DFT results

[DFT-r2SCAN] In7GaP2As6 (Pmm2), +1% (001) biaxial strain: maximum first-shell As–neighbour separation r_max = 2.668 angstrom, strain component in the direction normal to (001) = -1.074 %
[DFT-r2SCAN] Hg2Ge2PAs3 (C2), +0.5% (001) biaxial strain: maximum first-shell As–neighbour separation r_max = 2.671 angstrom, strain component in the direction normal to (001) = -0.347 %